Computed values

With HSE06, we obtain for Ta3MoC4 in Pmmm a calculated bandgap of 0.00 eV. With B3LYP+SOC, we obtain for tin sesquioxide in R-3 a calculated bandgap of 3.76 eV. Calculations on OsSi4P4 in P1 (+3% uniaxial strain along [010], other dimensions held) with PET-OMat-S+D3(BJ) (machine-learned potential) yield a strain energy of 11.28 meV/atom and a uniaxial stress (+ tensile, − compressive) of 7.052 GPa. Calculations on MnNiSi4 in P4/mmm with HSE06 yield a calculated bandgap of 0.00 eV. With HSE06, we obtain for Ti2Ge (titanium germanide) in P4/nmm a density of states within about 0.2 eV of the Fermi energy of 0.646 states/eV per atom. With SOGGA, we obtain for SrAlInSnO6 in R3 an average electronic part of the relative permittivity of 4.274, a direction-averaged n(0) of 2.067 and a linear birefringence (e-ray index minus o-ray index) of -0.013. Calculations on intermetallic Ca2Y4PtAu5 in I4/mmm with optB88-vdW yield a calculated bandgap of 0.00 eV. Calculations on intermetallic Pt5Au in P4/mmm (-1.2% biaxial strain parallel to (001)) with r2SCAN (remark: doubtful) yield a strain energy of 2.626 meV/atom.